DFT results

r²SCAN+D3(BJ) gives SnCl4 (tin tetrachloride) (space group P2/c, No. 13) (+0.8% (001) biaxial strain) a distance from chlorine to the furthest atom in its first coordination sphere of 2.598 angstrom and a lattice strain Δd/d0 of the (001) planes of -0.355 %. DFT (r2SCAN) predicts that BaHfGe2Cl (space group Cc) (+2.4% uniaxial strain along [100]) has a distance from chlorine to the furthest atom in its first coordination sphere of 2.653 angstrom and a mean transverse normal strain of -0.502 %. DFT (PBE) gives CsSnClI2 (space group Pmmm, No. 47) (uniaxially strained by -1% along [010]) a distance from chlorine to the furthest atom in its first coordination sphere of 2.740 angstrom. DFT (PBEsol) gives Ga2AsCl (space group Pmn21) (+1% biaxial strain in the (001) plane) a distance from chlorine to the furthest atom in its first coordination sphere of 2.576 angstrom and a lattice strain Δd/d0 of the (001) planes of -0.955 %. DFT (r2SCAN) predicts that Cs4As3Cl3 (space group Cm, No. 8) (+2% (001) biaxial strain) has a distance from chlorine to the furthest atom in its first coordination sphere of 3.683 angstrom. DFT (PBEsol) gives Ag3Cu2Cl5 (space group C2/m, No. 12) (-3% (010) biaxial strain) a distance from chlorine to the furthest atom in its first coordination sphere of 2.719 angstrom. DFT (PBE) predicts that Ag5PS4Cl2 (space group Amm2, No. 38) (+1.6% (010) biaxial strain) has a distance from chlorine to the furthest atom in its first coordination sphere of 2.708 angstrom and a lattice strain Δd/d0 of the (010) planes of -1.376 %. DFT (PBEsol) gives SrLa2P2Cl2 (space group Cc, No. 9) (+1% (001) biaxial strain) (remark: doubtful) a distance from chlorine to the furthest atom in its first coordination sphere of 3.780 angstrom. PBE+D3(BJ) predicts that TiCl4 (titanium tetrachloride) (space group P2/c, No. 13) (-0.8% (001) biaxial strain) has a distance from chlorine to the furthest atom in its first coordination sphere of 2.567 angstrom and a lattice strain Δd/d0 of the (001) planes of 0.423 %. DFT (PBE) gives CsO3Cl (space group Pmn21) (+1.5% biaxial strain in the (100) plane) a distance from chlorine to the furthest atom in its first coordination sphere of 1.512 angstrom and a lattice strain Δd/d0 of the (100) planes of -1.084 %. PBE+D3(BJ) gives PbSiCl6 (space group C2, No. 5) (uniaxially strained by +1.2% along [100]) a distance from chlorine to the furthest atom in its first coordination sphere of 2.253 angstrom and a mean transverse normal strain of -0.375 %. DFT (PBE) predicts that cryolite-type Na3ScCl6 (-1.6% (001) biaxial strain) has a distance from chlorine to the furthest atom in its first coordination sphere of 3.044 angstrom and a lattice strain Δd/d0 of the (001) planes of 1.536 %.